Simulation summary

Cs3AgMn2Br8 (space group P-3m1) | r²SCAN+U+rVV10 | magnetization M: 0.00 μB per atom
La2HBr3 (space group C2/m) | r²SCAN+rVV10 | magnetization M: 0.00 μB per atom
Ni3AlO6 (space group P-3m1) | r²SCAN+U | magnetization M: 0.30 μB per atom
potassium fluoride (K₂F₁₃) (space group P-1) | r2SCAN meta-GGA | magnetization M: 0.07 μB per atom
FePt₉Sn₂ intermetallic (space group P4/mmm) | r2SCAN meta-GGA | magnetization M: 0.00 μB per atom
TiFeNiZn intermetallic (space group F-43m) | r2SCAN meta-GGA | magnetization M: 0.00 μB per atom
Gd2PuO6 (space group P-3m1) | r2SCAN meta-GGA | magnetization M: 1.78 μB per atom
Eu₂ZnO₂BrCl (space group I4mm) | r2SCAN meta-GGA | magnetization M: 2.00 μB per atom